r²SCAN gives MgIn2SnAs4 (space group I-42m, #121) a lattice constant a of 6.104 Å and a lattice constant c of 12.05 Å. r²SCAN predicts that a Li atom occupying a Cu lattice site (Li(Cu)) in ZrCuSi (space group Pnma, #62) (1 in 8) has a lattice constant a of 6.508 Å, a lattice constant b of 3.931 Å, a lattice constant c of 7.275 Å, a mean distance from the doped site to its 4 nearest neighbours of 2.461 Å and a change in volume per atom of 0.513 %. r²SCAN gives a Pb atom occupying a Si lattice site (Pb(Si)) in YRuPdSi2 (space group I-4m2, #119) (1 in 10) a lattice constant a of 4.093 Å, a lattice constant c of 10.22 Å, a mean distance from the doped site to its 5 nearest neighbours of 2.656 Å and a change in volume per atom of 3.601 %. rev-vdW-DF2 gives InSnCrF6 (space group P3) a lattice constant a of 5.771 Å, a lattice constant c of 4.983 Å, a density of 4.616 g/cm³, a mean distance to the nearest neighbour of 2.033 Å and a mean spacing of the layers of 4.983 Å. r²SCAN predicts that a P atom occupying a Si lattice site (P(Si)) (site 3 of 3) in Si5GeSn4 (space group I-4m2, #119) (1 in 15) has a lattice constant a of 4.207 Å, a lattice constant c of 29.42 Å, a mean distance from the doped site to its 4 nearest neighbours of 2.545 Å and a change in volume per atom of 0.090 %. r²SCAN gives a Sr atom occupying a Ba lattice site (Sr(Ba)) in Ba2HfZrO6 (space group Fm-3m, #225) (1 in 8) a lattice constant a of 8.356 Å, a mean distance from the doped site to its 12 nearest neighbours of 2.928 Å and a change in volume per atom of -0.502 %. r²SCAN predicts that Au substituting for Zr (12-fold site) in Zr5Te4 (space group I4/m) (1 in 15) has a lattice constant a of 10.87 Å, a lattice constant c of 3.824 Å, a mean distance from the doped site to its 12 nearest neighbours of 3.142 Å and a change in volume per atom of -1.306 %. r²SCAN gives a Sn atom occupying a W lattice site (Sn(W)) in hP12-WB2 (space group P63/mmc, #194) (1 in 16) a lattice constant a of 3.008 Å, a lattice constant c of 14.17 Å, a mean distance from the doped site to its 10 nearest neighbours of 2.487 Å and a change in volume per atom of 1.290 %. r²SCAN gives a Ta atom occupying a Sc lattice site (Ta(Sc)) (12-fold site) in Sc6MoAs2 (space group P-62m, #189) (1 in 18) a lattice constant a of 7.298 Å, a lattice constant c of 3.986 Å, a mean distance from the doped site to its 12 nearest neighbours of 3.020 Å and a change in volume per atom of -0.979 %. HSE06 gives a Br atom occupying a Cl lattice site (Br(Cl)) (4-fold site) in RbLiCl2 (space group P4/nmm, #129) (12.5% Br) a lattice constant a of 4.843 Å, a lattice constant c of 9.293 Å, a mean distance from the doped site to its 4 nearest neighbours of 2.632 Å and a change in volume per atom of 2.797 %. r²SCAN gives a Ni atom occupying a Si lattice site (Ni(Si)) in Si2CN4 (space group Aea2, #41) (12.5% Ni) a lattice constant a of 5.523 Å, a lattice constant b of 13.86 Å, a lattice constant c of 4.901 Å, a mean distance from the doped site to its 4 nearest neighbours of 1.862 Å and a change in volume per atom of 1.051 %. r²SCAN predicts that a Mo atom occupying a Ti lattice site (Mo(Ti)) in TiNbSi2As2 (space group P4mm, #99) (1 in 4) has a lattice constant a of 3.479 Å, a lattice constant c of 7.851 Å, a mean distance from the doped site to its 9 nearest neighbours of 2.653 Å and a change in volume per atom of -0.549 %.